formula, case, functional, remark, shortest bond length W-Cl [Å], longest bond length W-Cl [Å], shortest bond length W-Si (to the surface) [Å], longest bond length W-Si (to the surface) [Å], shortest bond length W-Ni (to the surface) [Å], longest bond length W-Ni (to the surface) [Å]
"clean (010) face of orthorhombic NiSi (Pnma, shortest axis b)", "W atom (bonded to 5 Cl, and to 2 Si and 2 Ni of the surface) of intact adsorbed WCl5, areal coverage of 0.89 per square nanometer", r²SCAN+rVV10, "the thin slab distorts; the surface is metastable, as it has a lower form; at best metastable, as a reacted form is lower", 2.31, 2.62, 2.53, 2.79, 3.08, 3.20